First-principles data

GGA-PBE gives monoclinic YSc3In2N6 (No. 8) (remark: doubtful) a hole mass (harmonic mean over directions) of 0.805 m_e. GGA-PBEsol predicts that cubic LaAlO3 (No. 221) (+0.5% biaxial strain in the (001) plane) (remark: doubtful) has a hole mass (harmonic mean over directions) of 0.879 m_e.